Simulation summary

## diamond-cubic Ge (Fd-3m), Mo on Ge's site, at the measured lattice, charge 0, spin 1, about Td symmetry, nucleus: Ge with 3 Ge at 2.45 Å and 1 Mo at 2.49 Å, 2.49 Å from the atom with the most spin, mean of 4 alike
DD-PBE0 on HSE06 geometries results
remark: the isotropic part lacks core polarization
a_iso(⁷³Ge): 13.7 MHz
b(⁷³Ge) (hyperfine tensor with A∥ = a + 2b): 0.76 MHz

## alpha-quartz germanium(IV) oxide (P3121), Y_Ge center, charge +1, spin 1, about C1 symmetry, nucleus: Ge with 4 O at 1.72 to 1.81 Å, 4.04 Å from the atom with the most spin
PBEsol on HSE06 geometries results
remark: a lower, rearranged state exists; the ground state is unsure; the isotropic part lacks core polarization
a_iso(⁷³Ge): 8.27 MHz
b(⁷³Ge) (hyperfine tensor with A∥ = a + 2b): 0.14 MHz

## cubic diamond (carbon), (Vac_C–Ge_C) defect complex, charge +1, spin 1/2, about C2h symmetry, nucleus: Ge with 6 C at 2.02 to 2.04 Å, part of the defect, 2.02 Å from the atom with the most spin
r²SCAN on HSE06 geometries results
remark: the isotropic part lacks core polarization
a_iso(⁷³Ge): 53.0 MHz
b(⁷³Ge) (hyperfine tensor with A∥ = a + 2b): -0.81 MHz

## zincblende SiGe, Cr_Si center, an ordered alloy, charge 0, spin 1, about Td symmetry, nucleus: Ge with 3 Si at 2.39 Å and 1 Cr at 2.48 Å, 2.48 Å from the atom with the most spin, mean of 4 alike
HSE06 results
remark: may be spin-contaminated; the isotropic part lacks core polarization
a_iso(⁷³Ge): 38.4 MHz
b(⁷³Ge) (hyperfine tensor with A∥ = a + 2b): 5.64 MHz

## α-aluminum(III) oxide (R-3c), (Ge_Al–F_O) defect complex, charge +1, spin 1/2, about C1 symmetry, nucleus: Ge with 5 O at 1.88 to 2.13 Å, part of the defect and with the most spin
r²SCAN on HSE06 geometries results
remark: this charge is never the stable one; the isotropic part lacks core polarization
a_iso(⁷³Ge): -1229 MHz
b(⁷³Ge) (hyperfine tensor with A∥ = a + 2b): -12.4 MHz